DFT results

DFT-PBEsol gives ordered Hg0.4Zn0.6Se0.2Te0.8 (space group R3m) a ΔH_f of -0.31 eV atom⁻¹.

hybrid DFT (HSE06) gives titanium monosulfide (space group I41md) (remark: doubtful: it includes the strain energy of another functional's geometry) a ΔH_f of -1.63 eV atom⁻¹. Experimentally, TiS (P63/mmc) has a formation enthalpy of -65 kcal/mol, or -1.41 eV/atom (298 K).